Relaxed structures from a DFT study of the gas-phase protolysis SiH(N(CH3)2)3 + HCl → SiCl(N(CH3)2)3 + H2

They can include metastable forms and fragments. Learned potentials proposed many of the starting structures.

The reactants' complex (6 C, 1 Cl, 20 H, 3 N and 1 Si atoms, singlet), relaxed in ωB97X-D3(BJ):
31
pbc="F F F"
C 1.604 -0.192 1.529
H 1.91 0.062 2.557
H 2.512 -0.398 0.934
H 1.003 -1.112 1.576
N 0.805 0.894 0.963
C 1.519 2.168 0.914
H 2.471 2.096 0.357
H 0.89 2.93 0.432
H 1.745 2.512 1.938
Si -0.365 0.488 -0.288
H -1.028 1.792 -0.554
N 0.446 -0.239 -1.611
C -0.304 -0.873 -2.682
H -0.317 -0.252 -3.598
H -1.344 -1.044 -2.371
H 0.139 -1.851 -2.948
C 1.818 0.05 -1.977
H 2.363 -0.879 -2.227
H 2.35 0.537 -1.149
H 1.881 0.719 -2.857
N -1.571 -0.594 0.234
C -2.802 -0.132 0.852
H -2.834 -0.373 1.93
H -3.68 -0.594 0.365
H -2.893 0.96 0.758
C -1.38 -2.028 0.315
H -1.342 -2.377 1.365
H -2.208 -2.567 -0.184
H -0.442 -2.319 -0.179
Cl -0.795 1.443 3.395
H -0.151 1.173 2.213
